Simulation summary

optB88-vdW predicts that Pb2RuTaO6 (P4/mmm) has a net magnetic moment of 0.10 μB/atom.

DFT (PBEsol) predicts that RbMnSb (P4/nmm) (remark: not the ground state) has a net magnetic moment of 1.38 μB/atom.